P63mc 4H-SiC with 1.56% substitution of C by Be (7.6×10²⁰ cm⁻³), periodic supercell, dopant charge state q = 0, k site next to 4 Si, undoped r2SCAN cell parameters, site point group 3m, SOC not included; HSE06 on r²SCAN geometries (remark: not checked against measurements; another form is close in energy, and other methods may prefer it); computed gap between the doped cell's filled and empty bands (at the sampled k-points): 0.775 eV
wurtzite zinc oxide (P6₃mc), (Li_Zn–Ag_Zn) defect complex, charge 0, spin 1, about Cs symmetry, nucleus: O with 3 Zn at 1.95 to 1.99 Å and 1 Ag at 2.12 Å, 2.12 Å from the atom with the most spin, mean of 2 alike; r²SCAN on HSE06 geometries; quadrupole coupling eQVzz/h of ¹⁷O: -1.51 MHz; net spin on the atom (in its Voronoi cell): 0.157 electrons